Formula, Space group, System, Method, Remark, Result, experiment
MgTaIr2, "Fm-3m, no. 225", -, DFT (LDA), -, DOS within ~0.2 eV of E_F 0.899 states/eV per atom; ⟨v_F⟩ 3.192 10⁵ m/s, -
Hf2AlSi2, Immm, -1.6% biaxial strain in the (010) plane, HSE03, -, DOS within ~0.2 eV of E_F 0.349 states/eV per atom; total energy per atom referenced to zero strain 7.290 meV atom⁻¹; ⟨σ_∥⟩ (tension positive) -4.524 GPa, -
Ta2W3V4, "P-3m1, no. 164", -, hybrid DFT (HSE06), -, DOS within ~0.2 eV of E_F 0.885 states/eV per atom, -
YAgAs, "P63/mmc, no. 194", -, DFT (PBEsol), -, "DOS within ~0.2 eV of E_F 0.569 states/eV per atom; free-carrier plasma energy averaged over all directions 3.725 eV; ħω_p,ab 3.356 eV; intraband plasma energy for polarisation parallel to the c axis 4.371 eV; direction-averaged ρλ 16.31 10⁻¹⁶ Ω m²; resistivity–mean free path product in the basal plane 21.84 10⁻¹⁶ Ω m²", -
AuAsTe4, C2/m, +0.75% uniaxial strain along [100], DFT (PBEsol), -, DOS within ~0.2 eV of E_F 0.492 states/eV per atom; total energy per atom referenced to zero strain 0.177 meV atom⁻¹; applied uniaxial stress (σ > 0 for tension) 0.286 GPa, -
Cu4Si, "I4/m, no. 87", -, WC, -, DOS within ~0.2 eV of E_F 0.260 states/eV per atom, -
MoN, "P-62m, no. 189", -, rVV10, -, DOS within ~0.2 eV of E_F 0.861 states/eV per atom, -
YCoC2, "Amm2, no. 38", -, DFT (LDA), -, DOS within ~0.2 eV of E_F 0.382 states/eV per atom; ⟨v_F⟩ 2.445 10⁵ m/s, -
Sr2BaAl, "P4mm, no. 99", -, PBEsol+D3(BJ), -, DOS within ~0.2 eV of E_F 0.936 states/eV per atom; ⟨v_F⟩ 2.597 10⁵ m/s, -
Sr2Mg2HfScAu4, "C222, no. 21", with the lattice vectors of Sr2Mg2HfScPt4, r2SCAN+rVV10, -, DOS within ~0.2 eV of E_F 0.855 states/eV per atom, -
ordered HgGa0.5Al0.5, "C2/m, no. 12", with the lattice vectors of Zn2GaAl, hybrid DFT (HSE06), -, DOS within ~0.2 eV of E_F 0.267 states/eV per atom; ⟨v_F⟩ 14.01 10⁵ m/s, -
Co2PdAl3, "P4/mmm, no. 123", -, AM05, -, DOS within ~0.2 eV of E_F 0.386 states/eV per atom; arithmetic mean of the Voigt and Reuss shear moduli 98.86 GPa; aggregate Young's modulus Y (VRH) 251.7 GPa; elastic constant C11 327.0 GPa; elastic constant C12 83.59 GPa; elastic constant C13 151.4 GPa, -
Cu3AsSe3S, "R3m, no. 160", at a pressure of 4 GPa, DFT (PBEsol), -, DOS within ~0.2 eV of E_F 0.345 states/eV per atom, -
TiNbAs, "P4/nmm, no. 129", -, MS-PBEl, -, DOS within ~0.2 eV of E_F 0.633 states/eV per atom, -
Ag3Te, "Pm-3m, no. 221", -, DFT (r2SCAN), -, DOS within ~0.2 eV of E_F 0.205 states/eV per atom; ⟨v_F⟩ 10.59 10⁵ m/s; free-carrier plasma energy averaged over all directions 5.777 eV; direction-averaged ρλ 16.98 10⁻¹⁶ Ω m², -
Zr2PdN, "R-3m, no. 166", -, DFT (LDA), -, DOS within ~0.2 eV of E_F 0.702 states/eV per atom; ⟨v_F⟩ 3.141 10⁵ m/s, -
Mg3Cu2Zn, Cmmm, -, r2SCAN+SOC, -, DOS within ~0.2 eV of E_F 0.271 states/eV per atom, -
SrYAl4, "F-43m, no. 216", "biaxial ε_∥ = +1%, (110) plane", DFT (LDA), -, DOS within ~0.2 eV of E_F 0.569 states/eV per atom; total energy per atom referenced to zero strain 1.944 meV atom⁻¹; ⟨σ_∥⟩ (tension positive) 1.467 GPa, -
ZrTi2O, "Cmmm, no. 65", -, hybrid DFT (HSE06), -, DOS within ~0.2 eV of E_F 0.418 states/eV per atom; ⟨v_F⟩ 3.920 10⁵ m/s, -
Ru2Cu, R32, on the lattice of Ru2Pt, r2SCAN+D3(BJ)+SOC, -, DOS within ~0.2 eV of E_F 1.353 states/eV per atom, -
ordered PbGe0.4Si0.6, "Imm2, no. 44", -, SG4, -, DOS within ~0.2 eV of E_F 0.387 states/eV per atom, -
InNbCu4, "F-43m, no. 216", -, hybrid DFT (HSE06), -, DOS within ~0.2 eV of E_F 0.196 states/eV per atom; spin polarisation in the vicinity of the Fermi level 87.64 %; highest spin moment of any atom 1.685 Bohr magnetons, -
CoO, P42/mmc, -, DFT (r2SCAN), doubtful: it relaxed to a cell whose proportions differ from the given one's by over 8%, DOS within ~0.2 eV of E_F 0.673 states/eV per atom; ⟨v_F⟩ 1.160 10⁵ m/s; spin polarisation in the vicinity of the Fermi level -95.56 %; highest spin moment of any atom 1.031 Bohr magnetons, "CoO (rock salt, Fm-3m): ordered moment = 3.8 μB (for Co)"
TiZrAg, "I4mm, no. 107", -, DFT (PBEsol), -, DOS within ~0.2 eV of E_F 0.747 states/eV per atom; ⟨v_F⟩ 3.204 10⁵ m/s; arithmetic mean of the Voigt and Reuss shear moduli 45.48 GPa; aggregate Young's modulus Y (VRH) 120.9 GPa; elastic constant C11 179.1 GPa; elastic constant C12 62.23 GPa, -